compound	symmetry	system	method	remark	surface formation energy [J/m2]
RuCuAl3	I4mm	(110) surface, 6.6 Å film	DFT (LDA)	doubtful: it includes the strain energy of another functional's geometry	1.7
ZrNb2N(100) slab	P4/nmm, no. 129	6.6 Å thick film	DFT (PBEsol)	-	2.6
ordered NaIn0.5Ga0.5Se2(100) slab	I-4, no. 82	10.1 Å thick film	DFT (r2SCAN)	-	0.5
NbW3Mo8(010) slab	Cmmm, no. 65	14.1 Å thick film	DFT (PBEsol)	-	3.8
RhAl3	P63/mmc	(0001) surface, 3.9 Å film	BLYP	doubtful: it includes the strain energy of another functional's geometry	1.1
CaCu2Al2(100) slab	I4/mmm, no. 139	4.1 Å thick film	hybrid DFT (HSE06)	doubtful: it includes the strain energy of another functional's geometry	1.1
HfCoSi(100) slab	I4/mmm, no. 139	3.7 Å thick film	DFT (r2SCAN)	-	2.6
CaPd4P2(001) slab	P42/mnm, no. 136	5.5 Å thick film	DFT (PBEsol)	-	1.4
cuprite (Cu2O)	-	(311) slab, 7.6 Å thick film	vdW-DF	doubtful: it includes the strain energy of another functional's geometry	1.3
Nb2Ni3Si(10-10) slab	P63/mmc, no. 194	4.2 Å thick film	DFT (PBEsol)	-	2.7
CaZnGa3(100) slab	I-4m2, no. 119	4.2 Å thick film	PET-OMAD-S (machine-learned potential)	-	0.9
Ti4IrRh	P4/mmm	(101) surface, 5.8 Å film	optB88-vdW	doubtful: it includes the strain energy of another functional's geometry	2.6
KBaSb	F-43m	(110) surface, 11.5 Å film	DFT (PBEsol)	-	0.4
TaW5	C2/m	(110) surface, 9.0 Å film	PET-OMat-S (machine-learned potential)	-	3.5
ordered HfSb0.25As0.25P0.5(11-20) slab	P-6m2, no. 187	9.3 Å thick film	rev-vdW-DF2	doubtful: it includes the strain energy of another functional's geometry	1.9
CoPSe(001) slab	P213, no. 198	11.0 Å thick film	DFT (PBEsol)	-	1.3
Ti2N2O(010) slab	Cmc21, no. 36	12.0 Å thick film	DFT (LDA)	doubtful: it includes the strain energy of another functional's geometry	1.6
Au3Cu(100) slab	I4/mmm, no. 139	4.0 Å thick film	HSE12s	doubtful: it includes the strain energy of another functional's geometry	1.1
MnCo5Ga2	I4/mmm	(100) surface, 10.0 Å film	DFT (r2SCAN)	-	1.9
Ti3Fe2Ga(110) slab	P4/mmm, no. 123	8.2 Å thick film	DFT (LDA)	doubtful: it includes the strain energy of another functional's geometry	2.3
TaSn2	P6422	(0001) surface, 14.8 Å film	DFT (LDA)	doubtful: it includes the strain energy of another functional's geometry	1.5
Pd6Sb2P	P-62m	(10-10) surface, 12.0 Å film	DFT (r2SCAN)	-	0.7
LaPdSi	I41md	(110) surface, 12.0 Å film	DFT (PBEsol)	-	1.2
Ga5Ge	Cmmm	(010) surface, 11.9 Å film	PET-MAD-S 1.6 (machine-learned potential)	-	0.5